[HSE06 hybrid DFT] Mg3Zn2Se2Te3 in R3m, +2% biaxial strain in the (10-10) plane: computed Eg (direct) = 1.698 eV
[optB88-vdW] HfS2 in Pbca, #61: computed Eg (direct) = 1.289 eV
[PBEsol0+SOC] ordered Ag2ZrSe1.5S1.5 in Cm, #8: computed Eg (direct) = 2.182 eV
[HSE06 hybrid DFT] Ga3As2Sb in P3m1, #156, on the lattice of Al3As2Sb: computed Eg (direct) = 0.253 eV